Task: estimate the HSE06 hybrid DFT result for the (010) surface of SrLa5Au6 (space group Cmmm) (7.9 Å film) (remark: doubtful: it includes the strain energy of another functional's geometry).
Answer: specific surface energy 0.80 J m-2

Task: estimate the HSE06 hybrid DFT result for Zr<sub>5</sub>FeZn<sub>4</sub>(110) surface (space group #123) (9.2 Å thin film) (remark: doubtful: it includes the strain energy of another functional's geometry).
Answer: specific surface energy 1.77 J m-2